DFT results

Calculations on the GaIn3As4 structure under an imposed strain of −2% with VASP (HSE06, coarse mesh) yield a radiative recombination constant B of 0.881 10⁻¹⁰ cm³/s, a log10 of the phononless electron Auger coefficient of -28.54 cm⁶/s and an intervalley separation from Γ to the lowest X or L valley of 0.533 eV.
Calculations on GaInAs2 at −2% strain with VASP (mBJ) yield a radiative recombination constant B of 0.759 10⁻¹⁰ cm³/s, a log10 of the phononless electron Auger coefficient of -29.81 cm⁶/s, a common logarithm of the Auger coefficient for the direct ehh process of -28.04 cm⁶/s and an intervalley separation from Γ to the lowest X or L valley of 0.453 eV.